DFT results

According to r²SCAN+rVV10, HfS2(0001) on top of GeSe(100) has a separation work of 0.31 J/m^2, a shortest interfacial contact distance of 3.29 Å and an interface dipole Δ of 0.46 eV.
According to r²SCAN+rVV10, TiSi(110) on top of Bi(01-12) has a separation work of 1.18 J/m^2, a shortest interfacial contact distance of 2.72 Å and a work function difference (TiSi minus Bi) of 0.28 eV.
According to r²SCAN+rVV10, Ni(111) on baddeleyite-structured HfO2(−111) (remark: this method failed a lab check: a work of adhesion's change between two substrates) has an ideal work of separation (W_sep) of 1.48 J/m^2, a work of adhesion (capped at twice the metal surface energy) of 1.48 J/m^2 and a θ_c of 114 degrees.
According to r²SCAN+rVV10, CeO2(110) on top of AlP(110) has a separation work of 2.03 J/m^2, a shortest interfacial contact distance of 1.78 Å and an interface dipole Δ of -2.55 eV.
According to r²SCAN+rVV10, BaSiN2(010) on top of SrO(100) has a separation work of 0.57 J/m^2, a shortest interfacial contact distance of 2.77 Å and an interface dipole Δ of -0.81 eV.
At the r²SCAN+rVV10 level, Ni2Si(001) on top of Sr2Si(100) (remark: this method failed a lab check: work of separation) shows a separation work of 1.97 J/m^2.
According to r²SCAN+rVV10, Hf2S(0001) on top of cubic GeTe(100) (remark: this method failed a lab check: work of separation) has a separation work of 2.75 J/m^2.
According to r²SCAN+rVV10, Cu3Al(001) on top of Bi2Te2S(0001) (remark: this method failed a lab check: work of separation) has a separation work of 0.69 J/m^2.
According to r²SCAN+rVV10, cubic La2O3(110) on top of Bi2Al4O9(100) has a separation work of 1.06 J/m^2, a shortest interfacial contact distance of 2.17 Å and an interface dipole Δ of -0.57 eV.
At the r²SCAN+rVV10 level, HfSi(001) on top of Ca3AsN(110) (remark: this method failed a lab check: work of separation) shows a separation work of 1.71 J/m^2.
According to r²SCAN+rVV10, R-3 Zn2SiO4(11-20) on R-3 MgTiO3(10-14) has a separation work of 1.67 J/m^2, a shortest interfacial contact distance of 1.91 Å and an interface dipole Δ of 0.95 eV.
At the r²SCAN+rVV10 level, ZrSiO4(110) on top of NaF(100) shows a separation work of 0.56 J/m^2, a shortest interfacial contact distance of 2.01 Å and an interface dipole Δ of 1.96 eV.
At the r²SCAN+rVV10 level, ZnSnSb2(110) on top of InGaSb2(112) [zincblende (110)], lattice match 2 shows a separation work of 1.25 J/m^2, a shortest interfacial contact distance of 2.62 Å and an interface dipole Δ of 0.09 eV.
According to r²SCAN+rVV10, P-6m2 WN(0001) on P63/mmc Sr(0001) has a separation work of 4.04 J/m^2, a shortest interfacial contact distance of 2.28 Å and a work function difference (WN minus Sr) of 4.30 eV.
According to r²SCAN+rVV10, RuAl(110) on BaO(110) (remark: this method failed a lab check: a work of adhesion's change between two substrates) has an ideal work of separation (W_sep) of 1.39 J/m^2, a work of adhesion (capped at twice the metal surface energy) of 1.39 J/m^2 and a θ_c of 119 degrees.
At the r²SCAN+rVV10 level, Rh(001) on PdSi(111) (remark: this method failed its lab check) shows an ideal work of separation (W_sep) of 4.69 J/m^2, a work of adhesion (capped at twice the metal surface energy) of 4.69 J/m^2 and a θ_c of 58 degrees.
According to r²SCAN+rVV10, Y2SiO5(11-1) on top of TmOI(001) has a separation work of 0.31 J/m^2, a shortest interfacial contact distance of 3.11 Å and an interface dipole Δ of 0.14 eV.
According to r²SCAN+rVV10, hexagonal CdSe(10-10) on top of V2O5(001) has a separation work of 0.25 J/m^2, a shortest interfacial contact distance of 2.36 Å and an interface dipole Δ of -1.34 eV.
At the r²SCAN+rVV10 level, InSb(100) on top of Ba2ZnN2(001) shows a separation work of 0.88 J/m^2, a shortest interfacial contact distance of 2.11 Å and an interface dipole Δ of 3.08 eV.
According to r²SCAN+rVV10, Pnna GeAsSe(001) on P21 HfZrO4(001) [ferroelectric hafnia (100)] has a separation work of 0.49 J/m^2, a shortest interfacial contact distance of 2.94 Å and an interface dipole Δ of -0.87 eV.
At the r²SCAN+rVV10 level, P-3m1 SiTe2(0001) on I-43d Cu15Si4(100) shows a separation work of 1.25 J/m^2, a shortest interfacial contact distance of 2.50 Å and a work function difference (SiTe2 minus Cu15Si4) of 0.25 eV.
At the r²SCAN+rVV10 level, ThNi2(10-11) on top of Y3Ge4(001) shows a separation work of 2.86 J/m^2, a shortest interfacial contact distance of 2.45 Å and a work function difference (ThNi2 minus Y3Ge4) of 0.51 eV.
At the r²SCAN+rVV10 level, tetragonal BaTiO3(100) on top of cubic CdS(110) shows a separation work of 0.75 J/m^2, a shortest interfacial contact distance of 2.39 Å and an interface dipole Δ of -0.66 eV.
At the r²SCAN+rVV10 level, TiN(001) on Pt2Si(100) shows an ideal work of separation (W_sep) of 1.97 J/m^2, a work of adhesion (capped at twice the metal surface energy) of 1.97 J/m^2, a θ_c of 84 degrees and an interfacial distance of 2.07 Å.